HSE06 predicts that a neutral oxygen vacancy defect (on the site with bonds of Al 1.75, Al 1.87, Al 1.87 Å) in θ-Al2O3 (q=0) (remark: this method missed its lab check) has a formation energy E_f for μ = ½E(isolated O2) of 6.77 eV.